{"formula": "MgCd2Zn3S6", "sg": "P3m1", "case": "P3m1 order with 21% unlike pairs", "xc": "PET-MAD-S 1.6+D3(BJ) (machine-learned potential)", "formation enthalpy [eV per atom]": -1.08}
{"formula": "Ni2Ru2Ge3Si", "sg": "Pm, #6", "xc": "GGA-PBEsol", "formation enthalpy [eV per atom]": -0.38}
{"formula": "GaHf3C", "sg": "Pm-3m, #221", "xc": "HSE", "formation enthalpy [eV per atom]": -0.54}
{"formula": "ScInN2", "sg": "P-3m1, #164", "xc": "HSE", "remark": "doubtful: it includes the strain energy of another functional's geometry", "formation enthalpy [eV per atom]": -0.92}
{"formula": "ZrPbIn2O6", "sg": "R3, #146", "xc": "GGA-PBEsol", "formation enthalpy [eV per atom]": -2.04}
{"formula": "NaS2TaO7", "sg": "Cmcm, #63", "xc": "rev-vdW-DF2", "formation enthalpy [eV per atom]": -1.97}
{"formula": "Al6Co5Pt", "sg": "Cmmm, #65", "xc": "SevenNet-l3i5 (machine-learned potential)", "formation enthalpy [eV per atom]": -0.70}
{"formula": "SnHg2SiAs4", "sg": "I-42m, #121", "xc": "r²SCAN", "formation enthalpy [eV per atom]": 0.00}
{"formula": "CrZrMg2N4", "sg": "P2/m, #10", "xc": "PET-OMat-S (machine-learned potential)", "formation enthalpy [eV per atom]": -0.98}
{"formula": "MnScH5", "sg": "C2/c, #15", "xc": "GGA-PBEsol", "formation enthalpy [eV per atom]": -0.22}
{"formula": "Ni5Ti", "sg": "C2/m, #12", "xc": "GGA-PBEsol", "formation enthalpy [eV per atom]": -0.30}
{"formula": "Ni2Cu2InSn", "sg": "P-6m2", "xc": "SOGGA", "formation enthalpy [eV per atom]": -0.11}
{"formula": "RhNaSe2", "sg": "R-3m, #166", "xc": "RPA@r2SCAN", "remark": "doubtful: it includes the strain energy of another functional's geometry", "formation enthalpy [eV per atom]": -0.82}
{"formula": "Mg3Ni2Mn", "sg": "P4/mmm, #123", "xc": "HSE", "remark": "not the ground state; doubtful: it relaxed to a cell whose proportions differ from the given one's by over 8%", "formation enthalpy [eV per atom]": -0.08}
{"formula": "Ru3Ba2O8", "sg": "C2/m, #12", "xc": "GGA-PBEsol", "formation enthalpy [eV per atom]": -1.61}
{"formula": "Ru4Mn2SiGe", "sg": "P4/mmm, #123", "xc": "GGA-PBEsol", "formation enthalpy [eV per atom]": -0.36}
{"formula": "NiBa4", "sg": "Fdd2, #43", "xc": "PET-OMat-S (machine-learned potential)", "formation enthalpy [eV per atom]": 0.01}
{"formula": "Cu3NbTi3", "sg": "R3m, #160", "xc": "r²SCAN", "formation enthalpy [eV per atom]": 0.15}
{"formula": "Mo4NiGaC2", "sg": "P-6m2", "xc": "LDA", "remark": "doubtful: it includes the strain energy of another functional's geometry", "formation enthalpy [eV per atom]": -0.03}
{"formula": "Cu2HgSnS4", "sg": "Aem2", "xc": "PET-OMat-S (machine-learned potential)", "formation enthalpy [eV per atom]": -0.24}
{"formula": "AuPd4Tb", "sg": "F-43m, #216", "xc": "SevenNet-0 (machine-learned potential)", "formation enthalpy [eV per atom]": -0.59}
{"formula": "Mn8ZnCo3O16", "sg": "P-4m2, #115", "xc": "PBE+U", "formation enthalpy [eV per atom]": -1.86}
{"formula": "LaCa6", "sg": "R-3", "xc": "PET-OMat-S (machine-learned potential)", "formation enthalpy [eV per atom]": 0.05}
{"formula": "Ba3GeO", "sg": "Pm-3m, #221", "xc": "HSE", "formation enthalpy [eV per atom]": -1.35}
{"formula": "Ru4Fe5Si3", "sg": "Imm2, #44", "xc": "HSE", "formation enthalpy [eV per atom]": -0.49}
{"formula": "CuIr2Hf", "sg": "P4/mmm, #123", "xc": "LAK", "formation enthalpy [eV per atom]": -0.68}
{"formula": "Zr3S2SeTe3", "sg": "R3, #146", "xc": "rev-vdW-DF2", "formation enthalpy [eV per atom]": -1.24}
{"formula": "ZrZn2Sb", "sg": "I-4m2", "xc": "RPA@r2SCAN", "remark": "doubtful: it includes the strain energy of another functional's geometry", "formation enthalpy [eV per atom]": -0.38}
{"formula": "In2PAs", "sg": "P4/mmm, #123", "xc": "r²SCAN", "formation enthalpy [eV per atom]": -0.11}
{"formula": "C8H4N2", "sg": "P2_1/c, #14", "xc": "r2SCAN+D4", "remark": "doubtful: it includes the strain energy of another functional's geometry", "formation enthalpy [eV per atom]": 0.11}
{"formula": "Sn2Hg2TeSSe2", "sg": "Cm, #8", "xc": "vdW-DF-C09", "remark": "doubtful: it includes the strain energy of another functional's geometry", "formation enthalpy [eV per atom]": -0.36}
{"formula": "SnPtSe4", "sg": "Imma", "xc": "SG4", "formation enthalpy [eV per atom]": -0.39}